compound, symmetry, case, functional, remark, isotropic ¹⁷O hyperfine coupling a [MHz], axial ¹⁷O hyperfine coupling b (A∥ = a + 2b) [MHz], quadrupole coupling eQVzz/h of ¹⁷O [MHz], net spin on the atom (in its Voronoi cell) [electrons]
monoclinic hafnium oxide, P21/c, "Y_Hf, charge +1, spin 1, about C1 symmetry, nucleus: O with 3 Hf at 2.09 to 2.25 Å and 1 O at 2.38 Å, 3.87 Å from the atom with the most spin", DD-PBE0 on HSE06 geometries, "a lower, rearranged state exists", -23.1, -36.1, -7.69, 0.456
α-quartz SiO2, P3221, "Zr on Si's site next to a vacancy of Si, charge -1, spin 1/2, about C1 symmetry, nucleus: O with 1 Si at 1.59 Å and 1 Zr at 2.10 Å, part of the defect, 2.66 Å from the atom with the most spin", PBEsol on HSE06 geometries, -, -6.88, -8.14, -3.23, 0.051
θ-Al2O3, C2/m, "vacancy of Al, charge +1, spin 1, on the Al site with 4 O at a mean 1.77 Å, about C1 symmetry, nucleus: O with 3 Al at 1.76 to 1.84 Å, 7.72 Å from the atom with the most spin", DD-PBE0 on HSE06 geometries, the state is in doubt, -2.88, -1.80, 4.17, 0.017